DFT results

HfZr2Pd4As4 (Pm) by r2SCAN meta-GGA → mean Bader charge (Hf) 1.71 e, mean Bader charge (Zr) 1.70 e, mean Bader charge (Pd) -0.46 e, mean Bader charge (As) -0.81 e